First-principles data

## SrMoS₄ in I4₁/amd
optB88-vdW results
hole mass (harmonic mean over directions): 2.026 m_e